First-principles data

r2SCAN+rVV10 run on interface between NiAl(110) and TaN(10−10) (tungsten carbide type) finished: work of separation = 1.75 J m-2, adhesion work (no more than twice the surface energy of the metal) = 1.75 J m-2, Young's contact angle = 97 °, metal–substrate distance = 1.89 angstrom
r2SCAN+rVV10 run on interface between TiN(001) and TaN-terminated ε-Fe2N-structured Ta2N(−12−11) finished: work of separation = 3.26 J m-2, adhesion work (no more than twice the surface energy of the metal) = 3.26 J m-2, Young's contact angle = 34 °, metal–substrate distance = 2.07 angstrom
r2SCAN+rVV10 run on Pnma TiB(001) on Pbam PbZrO3(001) (remark: this method failed a lab check: work of separation) finished: work of separation = 3.38 J m-2
r2SCAN+rVV10 run on Fd-3m C(100) on Cmc21 Cs2Se3(010) finished: work of separation = 0.35 J m-2, shortest interatomic distance across the interface = 3.21 angstrom, potential step due to the interface dipole = 1.57 eV
r2SCAN+rVV10 run on P4/mmm MnPt(001) on F-43m CdS(110) (remark: this method failed a lab check: work of separation) finished: work of separation = 1.43 J m-2
r2SCAN+rVV10 run on hexagonal TaSi2(0001)/orthorhombic PdSi(101) junction finished: work of separation = 3.14 J m-2, shortest interatomic distance across the interface = 2.35 angstrom, contact potential difference Φ(TaSi2) − Φ(PdSi) = -0.65 eV
r2SCAN+rVV10 run on bcc Ta(110)/rhombohedral KTbS2(10-14) junction (remark: this method failed a lab check: work of separation) finished: work of separation = 1.36 J m-2
r2SCAN+rVV10 run on orthorhombic Ti6Ge5(010)/hexagonal Ti2InN(0001) junction finished: work of separation = 4.00 J m-2, shortest interatomic distance across the interface = 2.53 angstrom, contact potential difference Φ(Ti6Ge5) − Φ(Ti2InN) = -0.01 eV
r2SCAN+rVV10 run on hexagonal WC(11-20)/orthorhombic K2Se3(110) junction (remark: this method failed a lab check: work of separation) finished: work of separation = 1.99 J m-2
r2SCAN+rVV10 run on β-WP2(010)/monoclinic ZrS3(001) junction (remark: this method failed a lab check: work of separation) finished: work of separation = 0.30 J m-2
r2SCAN+rVV10 run on α-CdP2(010)/zircon-type TbVO4(110) junction finished: work of separation = 0.38 J m-2, shortest interatomic distance across the interface = 2.23 angstrom, potential step due to the interface dipole = -0.77 eV
r2SCAN+rVV10 run on Cu(001) on Hf-ended SrHfO3(010) (orthorhombic perovskite structure) (remark: this method failed a lab check: a work of adhesion's change between two substrates) finished: work of separation = 1.29 J m-2, adhesion work (no more than twice the surface energy of the metal) = 1.29 J m-2, Young's contact angle = 111 °